Computed values

formula	symmetry	case	theory	remark	result	experimental value
MoPt2-type CrNi2	-	-	PBEsol	-	V/N 10.5 Å3/atom	-
hexagonal Li5SbSe	P6_3/mmc, #194	-	r²SCAN	-	V/N 19.3 Å3/atom	-
triclinic trititanium pentoxide	P-1, #2	-	r²SCAN+U	not an altermagnet	degree of spin polarisation of a current flowing in the best direction 0.00 %; max. AM spin splitting 0.00 eV; mean altermagnetic spin-splitting energy ⟨ΔE⟩ 0.000 eV	-
Mn2CuGa	I4/mmm	-	r²SCAN	-	largest atomic magnetic moment 3.72 Bohr magnetons; saturation magnetization 0.00 T; spin polarization ratio at the Fermi energy (absolute value) 0.00 %; energy of the lowest non-ferromagnetic order relative to the ferromagnetic state -7 meV per magnetic atom	-
CeVO4	P21/c	-	r²SCAN	-	crystal density 5.91 g cm⁻³; energy relative to the most stable decomposition products 109 meV atom⁻¹; crystal binding energy relative to isolated atoms 6.48 eV atom⁻¹	CeVO4 (I41/amd): density = 4730 kg/m³ (295 K)
triclinic GaSi2	P-1, #2	-	r²SCAN	-	ΔHf 0.03 eV atom⁻¹	-
tetragonal Mn4Rh2IrGa	I-4m2, #119	-	r²SCAN	-	net magnetic moment μ 0.00 Bohr magnetons per atom	-
triclinic Li(CF4)3(PF6)	P-1, #2	-	r²SCAN+rVV10	-	G-modulus 3 GPa; elastic modulus 9 GPa	-
tetragonal Fe6Pd	I4/mmm, #139	-	r²SCAN	-	V/N 12.3 Å3/atom	-
TiGeNOF9	P212121	start: r²SCAN	GW (G0W0@r²SCAN)	-	theoretical band-gap energy 7.67 eV	-
tetragonal TiTaNb4Mn9Sn5	I-4, #82	-	r²SCAN	-	bulk modulus B 116 GPa	-
monoclinic PtGaTaTe5	C2/m, #12	-	r²SCAN+rVV10	the magnetic order is undecided	net magnetic moment μ 0.04 Bohr magnetons per atom	-
cubic Ra2ThMoO6	Fm-3m, #225	-	HSE06	-	theoretical Eg (direct) 1.20 eV; crystal density 8.95 g cm⁻³; energy relative to the most stable decomposition products 30 meV atom⁻¹	-
tetragonal Ag4RuO5	I4/m, #87	-	r²SCAN	-	V/N 13.4 Å3/atom	-
hexagonal Li20Ni6N9	P-62m, #189	double counting: fixed, bands: r2scan, kelvin: 600	r²SCAN+DMFT at 600 K with a fixed double counting, paramagnetic	-	band gap of the paramagnetic state from DMFT 0.0 eV; maximum persistent local magnetic moment along one axis in the paramagnetic state (DMFT) 0.47 Bohr magnetons; largest equal-time local moment ⟨m_z²⟩^(1/2) from dynamical mean-field theory (DMFT) 1.11 Bohr magnetons	-
Al3B8	Fmmm	-	r²SCAN	-	V/N 8.9 Å3/atom	-
triclinic Cu4ZrO4	P-1, #2	-	r²SCAN	-	crystal density 6.84 g cm⁻³; energy relative to the most stable decomposition products 68 meV atom⁻¹; crystal binding energy relative to isolated atoms 5.15 eV atom⁻¹; total density of states (TDOS) at EF 0.12 per eV per atom	-
PtTiF7	C2/c	-	r²SCAN+rVV10	-	crystal density 5.33 g cm⁻³; energy relative to the most stable decomposition products -3 meV atom⁻¹; crystal binding energy relative to isolated atoms 4.56 eV atom⁻¹	-
trigonal VPdSb2	P-3m1, #164	-	r²SCAN+rVV10	-	bulk modulus B 101 GPa	-
hexagonal KGd4H3Br8	P-6m2, #187	-	r²SCAN	-	spin-spiral stabilization energy relative to the most stable collinear configuration 1.5 meV per magnetic atom; spin-spiral period 10 Å; spin-spiral turn angle between the closest neighbors that turn, measured from collinear alignment 60 degrees; spin rotation per unit length along the spiral propagation direction 371 ° per nm	-
triclinic Mg3MoN4	P1, #1	-	a fit to the RPA's screening (on r²SCAN's bands)	-	range-separation parameter 1.40 Å⁻¹	-
(0 0 1)-oriented tetragonal Co2Zn3 surface	I4/mmm, #139	-	r²SCAN+rVV10	-	specific surface energy 1.26 J/m²	-
tetragonal Ac2W2O7	I4_1/a, #88	-	r²SCAN+U	-	theoretical band-gap energy 1.10 eV	-
Ga2ZrO3	P21/c	-	r²SCAN	-	crystal density 5.48 g cm⁻³; energy relative to the most stable decomposition products 82 meV atom⁻¹; crystal binding energy relative to isolated atoms 5.69 eV atom⁻¹; total density of states (TDOS) at EF 0.04 per eV per atom	-
trigonal NbNi2P2	P-3m1, #164	-	r²SCAN+rVV10	-	ΔHf -0.77 eV atom⁻¹	-
LuInF6	Fm-3m	(100) surface	r²SCAN	may be polar	specific surface energy 1.58 J/m²	-
triclinic ScTeI7	P-1, #2	-	r²SCAN+rVV10	-	ΔHf -0.70 eV atom⁻¹	-
CsCd4Fe5S12	P1	-	r²SCAN	-	V/N 24.1 Å3/atom	-
Zn3NiFe8O16	C2	-	r²SCAN+U	-	G-modulus 66 GPa; elastic modulus 177 GPa	-
orthorhombic Zn2Sn2As3P	P222_1, #17	-	r²SCAN+rVV10	-	net magnetic moment μ 0.00 Bohr magnetons per atom	-
monoclinic Ba2SiTe4	P2_1/m, #11	-	r²SCAN	-	crystal density 5.05 g cm⁻³; energy relative to the most stable decomposition products -4 meV atom⁻¹; crystal binding energy relative to isolated atoms 3.83 eV atom⁻¹	density = 5.2 g/cm³ (monoclinic, calculated from lattice parameters, X-ray)
orthorhombic perovskite ScVO3	-	-	r²SCANh	-	theoretical band-gap energy 1.89 eV	-